First-principles data

| crystal | system | theory | remark | result |
|---|---|---|---|---|
| Si vacancy near the interface of a HfO2/SiO2 stack on Si(001) | on the Si side, 7.2 Å from interface 1 (SiO2 on the top (001) face of Si), site with 4 Si nearest neighbors | HISS | one site in one model; one charge is only metastable; a nearby site is lower; a lower state of another sort isn't counted; the same calculation in HSE06 missed its lab check | transition level above valence band of Si (+2/+1) -0.03 eV |
| interstitial Si near the interface of SiO2 on Si(001) (model 3) | bonded to 4 Si (charge +2) or 4 Si (charge -1), 5.4 Å into Si from interface 1 | HSE06 | one site in one model; one charge is only metastable; the defect moves or rebonds away from this site; this method missed its lab check | transition level above valence band of Si (0/-1) 1.23 eV; transition level below conduction band of Si (0/-1) -0.11 eV; transition level above valence band of amorphous SiO2 (0/-1) 4.64 eV; transition level below conduction band of amorphous SiO2 (0/-1) 2.83 eV |
| Si4O5N2 on Si(001) | Si dangling bond (backed by three Si, a centre of the Pb family) with B in place of the Si near the interface, 0.9 Å into the Si from interface 1 | r2SCAN | one site in one model; the same calculation in HSE06 missed its lab check | transition level above valence band of Si (0/-1) 0.42 eV |